First-principles data

We ran r2SCAN meta-GGA on Sc8MoB12O3 (space group P-3m1) and found that its average volume per atom is 10 Å^3/atom.